At the DFT (r2SCAN) level, the GaMgN (1 0 0) surface (No. 129) (top layer half a layer of GaMgN, then GaMgN) shows a γ$_{surf}$ of 1.06 J m⁻². At the hybrid DFT (HSE06) level, the (1 0 0) surface of MgFe$_{2}$O$_{4}$ (magnesium ferrite) (No. 63) (top layer MgFe$_{2}$O$_{4}$, then MgFe$_{2}$O$_{4}$, from the bulk band edges) shows a valence band maximum below the vacuum level of 6.76 eV. According to r2SCAN with HSE06 band edges, the point defect La$_\text{Ba}$ in Ga$_{2}$MgBa$_{2}$P$_{4}$ (No. 12) has an E(+/0) - E$_{VBM}$ of 0.90 eV and an E$_{CBM}$ - E(+/0) of 0.01 eV. According to DFT (r2SCAN), the Mg$_\text{In}$–Si$_\text{In}$ pair in InP (indium phosphide) has a complex binding energy (Mg$_\text{In}^{-}$ + Si$_\text{In}^{+}$ → (Mg$_\text{In}$–Si$_\text{In}$)$^{0}$, energy released on pairing) of 0.31 eV.